DFT results

Formula, Case, Method, Remark, Initial-state contribution to the Zn 1s binding energy shift from the average over Zn atoms in the defect-free film [eV], "Zn 1s binding energy shift without final-state effects, relative to the same atom in the absence of the defect [eV]"
amorphous InZnO_x (In/Zn = 1/1), "Zn atom (bonded to 4 O; 3.17 Å from the defect) at interstitial H (charge +1; as a hydroxyl; nearest metals Zn at 2.5 Å, Zn at 2.5 Å, In at 2.8 Å, In at 2.9 Å and In at 3.1 Å)", r2SCAN meta-GGA, "not checked against measurements; a learned potential made the glass; without the cell's charged background, about 0.2 eV higher per unit of positive charge; with the core hole its sign may differ", 0.29, 0.09
amorphous InGaZnO₄ with a low mass density of 5.24 g cm⁻³, "Zn atom (bonded to 3 O; 2.88 Å from the defect) at interstitial H (charge +1; as a hydroxyl; nearest metals Ga at 2.4 Å, Zn at 2.7 Å, Zn at 2.9 Å, Zn at 2.9 Å and Ga at 3.1 Å)", r2SCAN meta-GGA, "not checked against measurements; a learned potential made the glass; without the cell's charged background, about 0.2 eV higher per unit of positive charge; with the core hole its sign may differ", 0.69, 0.24
a-InGaZnO (In:Ga:Zn = 1:3:6), "Zn atom (bonded to 4 O; 3.55 Å from the defect) at an O vacancy holding one H (charge +1; as H on metal; the missing O was bonded to 1 In, 1 Ga and 1 Zn; nearest metals Ga at 2.0 Å, Zn at 2.3 Å, In at 2.7 Å, Zn at 3.3 Å and Zn at 3.5 Å)", r2SCAN meta-GGA, "not checked against measurements; a learned potential made the glass; includes a lasting rearrangement of the glass; without the cell's charged background, about 0.2 eV higher per unit of positive charge; with the core hole its sign may differ", -0.75, -0.01
amorphous Ga-Zn oxide (Ga:Zn = 1:2), "Zn atom (bonded to 4 O; 3.71 Å from the defect) at interstitial H (charge -1; as a hydroxyl; nearest metals Zn at 2.3 Å, Zn at 2.4 Å, Ga at 2.6 Å, Ga at 2.6 Å and Ga at 2.9 Å)", r2SCAN meta-GGA, "not checked against measurements; a learned potential made the glass; metals trap two of the electrons, and in HSE06 such forms are almost never as stable as charge +1; without the cell's charged background, about 0.2 eV higher per unit of positive charge; with the core hole its sign may differ", -0.06, -0.29
a-InGaZnO (In:Ga:Zn = 2:1:1), "Zn atom (bonded to 4 O; 3.49 Å from the defect) at an O vacancy holding one H (charge +1; as H on metal; the missing O was bonded to 2 In and 2 Zn; nearest metals Zn at 1.8 Å, Zn at 2.0 Å, In at 2.3 Å, In at 2.6 Å and Ga at 3.4 Å)", r2SCAN meta-GGA, "not checked against measurements; a learned potential made the glass; without the cell's charged background, about 0.2 eV higher per unit of positive charge; with the core hole its sign may differ", -0.27, -0.01
amorphous In-Ga-Zn oxide (In:Ga:Zn = 1:1:2), "Zn atom (bonded to 4 O; 2.36 Å from the defect) at interstitial H (charge +1; as a hydroxyl; nearest metals Ga at 2.3 Å, Zn at 2.4 Å, Zn at 2.5 Å, Zn at 2.6 Å and In at 3.1 Å)", r2SCAN meta-GGA, "not checked against measurements; a learned potential made the glass; without the cell's charged background, about 0.2 eV higher per unit of positive charge; with the core hole its sign may differ", 0.31, 0.46
a-InGaZnO (In:Ga:Zn = 5:1:3), "Zn atom (bonded to 4 O; 3.07 Å from the defect) at an O vacancy (charge 0; the missing O was bonded to 2 In and 2 Zn; nearest metals In at 1.4 Å, Zn at 1.8 Å, Zn at 2.6 Å, In at 2.6 Å and Zn at 3.1 Å)", r2SCAN meta-GGA, not checked against measurements; a learned potential made the glass; with the core hole its sign may differ, -0.11, 0.10
a-InGaZnO (In:Ga:Zn = 1:1:4), "Zn atom (bonded to 4 O; 3.19 Å from the defect) at an O vacancy holding one H (charge -1; as H on metal; the missing O was bonded to 4 Zn; nearest metals Zn at 1.1 Å, Zn at 1.6 Å, Zn at 2.2 Å, Zn at 3.2 Å and Zn at 3.3 Å)", r2SCAN meta-GGA, "not checked against measurements; a learned potential made the glass; metals trap two of the electrons, and in HSE06 such forms are almost never as stable as charge +1; includes a lasting rearrangement of the glass; without the cell's charged background, about 0.2 eV higher per unit of positive charge; with the core hole its sign may differ", -0.07, 0.16
a-InGaZnO (In:Ga:Zn = 1:3:2), "Zn atom (bonded to 5 O; to 4 O without the defect; 3.79 Å from the defect) at an O vacancy (charge +2; the missing O was bonded to 1 In, 1 Ga and 1 Zn; nearest metals Zn at 1.7 Å, Ga at 2.0 Å, In at 2.3 Å, Ga at 2.6 Å and Ga at 2.8 Å)", r2SCAN meta-GGA, "not checked against measurements; a learned potential made the glass; without the cell's charged background, about 0.2 eV higher per unit of positive charge; with the core hole its sign may differ", -0.22, 0.06
a-InGaZnO (In:Ga:Zn = 5:1:6), "Zn atom (bonded to 4 O; 3.58 Å from the defect) at an O vacancy holding one H (charge +1; as H on metal; the missing O was bonded to 1 In, 1 Ga and 1 Zn; nearest metals Ga at 1.8 Å, Zn at 2.0 Å, In at 2.5 Å, Zn at 3.3 Å and In at 3.8 Å)", r2SCAN meta-GGA, "not checked against measurements; a learned potential made the glass; without the cell's charged background, about 0.2 eV higher per unit of positive charge; with the core hole its sign may differ", 0.11, -0.02
a-InGaZnO (In:Ga:Zn = 4:2:3), "Zn atom (neighbours O at 1.84, 1.91, 2.02 and 2.18 Å; nearest metal In at 2.98 Å; 3.22 Å from the defect) at interstitial H (charge +1; as a hydroxyl; nearest metals In at 2.7 Å, Ga at 2.7 Å, In at 2.8 Å, In at 2.8 Å and Ga at 3.2 Å)", r2SCAN meta-GGA, "not checked against measurements; a learned potential made the glass; without the cell's charged background, about 0.2 eV higher per unit of positive charge; with the core hole its sign may differ", 0.41, -0.44